monoclinic HfO2(010) sandwiched between Pt(111) electrodes, Pt atom (bonded to 1 N at 2.04 Å and 7 Pt at 2.66 to 2.96 Å; bonded to the added N; in the electrode's outer plane) at interstitial N (1.2 Å outside the electrode's outer plane) in a stack; r²SCAN ΔSCF (remark: atoms' shifts narrowly missed their lab check; one small model of the interface); Pt 4f BE shift vs. the mean BE inside the defect-free electrode: 0.60 eV